Calculated properties

When the zinc cadmium tin oxide ZnCdSn2O6 (R3) is calculated with DFT-PBEsol, the hole mass (harmonic mean over directions) is 2.388 m_e. We ran PET-OMAD-S (machine-learned potential) on the ruthenium carbide RuC2 (Pmmn) and found that its energy of formation is 0.51 eV/atom.